First-principles data

* trigonal ordered Mg$_{0.5}$Zn$_{0.5}$Se [P3m1, no. 156], +2.25% [11-20] uniaxial strain: RPBE+D3 reciprocal of the direction-averaged inverse hole effective mass 0.380 m_0
* K2OsH5Br [I4mm]: RPBE (remark: not the ground state) reciprocal of the direction-averaged inverse hole effective mass 1.495 m_0, highest spin magnetic moment among all atomic sites 1.103 μ_B
* ordered Sn$_{0.5}$Ge$_{0.5}$Se, two-dimensional structure, strained +1% along both in-plane axes: revTPSS reciprocal of the direction-averaged inverse hole effective mass 0.165 m_0
* tetragonal HfSiO$_{4}$ [P-42$_{1}$m, no. 113], at the lattice parameters of HfTiO$_{4}$: r²SCAN reciprocal of the direction-averaged inverse hole effective mass 2.502 m_0
* K3TaO8 [I-42m], -0.8% biaxial strain in the (001) plane: SCAN (remark: doubtful) reciprocal of the direction-averaged inverse hole effective mass 3.793 m_0
* GeSi6C7 [R3m], on the lattice of SnSi6C7: PBE reciprocal of the direction-averaged inverse hole effective mass 0.583 m_0
* rhombohedral Mg$_{4}$Zn$_{3}$O$_{7}$ [R-3m, no. 166], (0001) in-plane biaxial strain of +2.4%, no out-of-plane cell relaxation: r²SCAN reciprocal of the direction-averaged inverse hole effective mass 1.353 m_0, total energy per atom referenced to zero strain 14.07 meV atom⁻¹, average in-plane normal stress (+ tensile, − compressive) 9.407 GPa
* CdS [P63mc], on the lattice of CdSe: PBEsol reciprocal of the direction-averaged inverse hole effective mass 0.294 m_0 [experiment: unstrained CdS (P63mc): hole mass 0.81 m_e (300 K)]
* monoclinic NbVMoO$_{8}$ [Cm, no. 8], -1% [001] uniaxial strain: PBEsol reciprocal of the direction-averaged inverse hole effective mass 2.126 m_0, total energy per atom referenced to zero strain 0.596 meV atom⁻¹, uniaxial stress σ (positive in tension) -1.064 GPa
* cubic K$_{3}$InCl$_{6}$ [Fm-3m, no. 225], 4.5 GPa: LDA (remark: doubtful) reciprocal of the direction-averaged inverse hole effective mass 1.493 m_0
* W4S3Se5 [Pm]: LDA reciprocal of the direction-averaged inverse hole effective mass 0.777 m_0
* ordered W$_{0.5}$Mo$_{0.5}$STe, two-dimensional structure, strained +1.2% along both in-plane axes: r²SCAN (remark: doubtful) reciprocal of the direction-averaged inverse hole effective mass 0.486 m_0